Calculated properties

HfNb4C3N2 (R-3m) / r2SCAN / formation energy: -1.0 eV/atom
PtSnF6 (R-3) / r2SCAN+rVV10 / density: 5.97 g/cm³ / energy above competing phases: 238 meV/atom / cohesive energy: 3.75 eV/atom